Computed values

Within vdW-DF2, COS adsorbed on bare NiSi(010), in the setting Pnma, whose b is the shortest axis (coverage 0.89 per nm², intact) (remark: the thin slab distorts; the surface is metastable, as it has a lower form) is found to have a shortest bond from adsorbate C to surface Si of 1.91 Å.